First-principles data

Formula  Space group  System  Theory  Remark  e²Qq/h (¹⁴N) [MHz]  Atomic spin population (Voronoi partitioning) [electrons]
β-Si₃N₄  -  interstitial iron atom, charge -2, spin 1, about Cs symmetry, nucleus: N with 3 Si at 1.70 to 1.89 Å and 1 Fe at 2.37 Å, 2.37 Å from the atom with the most spin, mean of 2 alike  r2SCAN on HSE06 geometries  -  -1.66  0.019
wurtzite GaN  P63mc  Mg on Ga's site, charge 0, spin 1/2, about C1 symmetry, nucleus: N with 3 Ga at 1.90 to 1.91 Å and 1 Mg at 2.05 Å, with the most spin, mean of 2 alike  r2SCAN on HSE06 geometries  may not be the lowest state of this charge; the cell is far too small for this state  -1.69  0.042